Simulation summary

Crystal  Symmetry  Case  Functional  Remark  Result
CuCo6Ti5  Immm, No. 71  -  r2SCAN meta-GGA  -  largest Ti–ligand distance in the first coordination shell 3.074 angstrom
AlSr2BaO4F  I4/mcm, No. 140  biaxially strained by -0.8% in the (110) plane  SevenNet-l3i5 (machine-learned potential)  -  energy relative to the unstrained structure 1.131 meV/atom; ⟨σ∥⟩ (tension positive) -1.499 GPa
TaTi3CN  Amm2, No. 38  -  MACE-MPA-0 (machine-learned potential)  -  G_VRH 108.6 GPa; Young's modulus (Voigt–Reuss–Hill average) 280.2 GPa; ν (Hill average) 0.290; polycrystalline longitudinal sound velocity 7.015 km s⁻¹; transverse sound velocity vt of the polycrystalline aggregate 3.816 km s⁻¹; Debye temperature ΘD from the average sound velocity 538.9 K
In2AlGa3Hg2  Immm, No. 71  -  r2SCAN meta-GGA  doubtful: the k-mesh, or the interpolation on it, may be too coarse  cell length a 4.153 angstrom; lattice parameter b 4.476 angstrom; lattice parameter c 19.05 angstrom
Ru3MnNb2  P4/mmm, No. 123  -  PET-OMat-S (machine-learned potential)  not the ground state  G_VRH 75.98 GPa; Young's modulus (Voigt–Reuss–Hill average) 202.8 GPa; elastic modulus C11 297.7 GPa; elastic modulus C12 188.3 GPa; elastic modulus C13 147.0 GPa; elastic modulus C33 280.7 GPa
PtCoO4  I4_1md, No. 109  antiferromagnetic order between adjacent (001) planes  r2SCAN meta-GGA  -  mean atomic volume 9.8 Å³ per atom
MoTa  C2/m, No. 12  -  vdW-DF  -  computed bandgap 0.00 eV
Al2Ni2FeMnTi2  P-4m2, No. 115  -  DFT (PBEsol)  -  heat of formation -0.51 eV atom⁻¹
Bi2Sb2Se3Te3  P2/m, No. 10  -  r²SCAN+D3(BJ)  -  mean atomic volume 30.9 Å³ per atom
PbCaBa  P4/nmm, No. 129  -  HISS  -  mean atomic volume 40.0 Å³ per atom
Ga3CuSc2  P3m1, No. 156  -  PET-OMAD-S (machine-learned potential)  without LO-TO splitting  highest Γ-point phonon frequency 257 1/cm
Al2In3BAs6  P3m1, No. 156  -  HSEsol  -  computed bandgap 0.00 eV
CrTi3CN  Amm2, No. 38  parallel spins  DFT-LDA  -  computed bandgap 0.00 eV
Pb2Bi2S7  Imma  -  HSE06 hybrid DFT  -  computed bandgap 0.00 eV
Mg2HfSbO6  R3  -  SevenNet-0 (machine-learned potential)  -  frequency of the lowest Γ-point optical mode (negative values denote imaginary frequencies) 140.5 1/cm
TaNb7  I4/mmm  -  GFN1-xTB (tight binding)  -  mean atomic volume 18.8 Å³ per atom